{"compound": "Sr2AgAuBi2", "space_group": "P-4m2", "method": "PET-OMat-S (machine-learned potential)", "remark": "without LO-TO splitting", "highest zone-center phonon [cm⁻¹]": 128}